Calculated properties

interstitial-type O defect near the interface of an orthorhombic Hf0.5Zr0.5O2(100) layer on non-crystalline SiO2, 1.2 Å from interface 1 on the a-SiO2 side, q = +2: 1 O + 1 Si neighbours, q = -2: 1 Hf + 1 Si neighbours / HSE06 (remark: one site in one model; the defect moves or rebonds away from this site; its depth differs with its charge; this method missed its lab check) / Fermi contact coupling of 17O at the atom carrying the most spin, charge state +1: -53.7 MHz